Computed values

amorphous SiO$_2$ with 4.1 OH/nm², reaction O-H* + HfCpCl3 → O-HfCl3* + CpH (HfCpCl3 = trichloro(cyclopentadienyl)hafnium) at a full inhibitor layer of (dimethylamino)trimethylsilane (bound by SiMe3(NMe2) + H* → SiC3H9* + C2H7N; 2.8 per nm²), less one molecule per cell,, slab cell with a surface area of 1.45 nm² by r2SCAN+rVV10 (remark: one patch of a glass that a learned potential made; the slab has a lower form) => reacting H-C distance at the transition state 1.43 Å, reacting Hf-O distance at the transition state 2.13 Å, reacting O-H distance at the transition state 1.23 Å, reacting Hf-C distance at the transition state (shortest of 5) 2.51 Å, reacting Hf-C distance at the transition state (longest of 5) 3.70 Å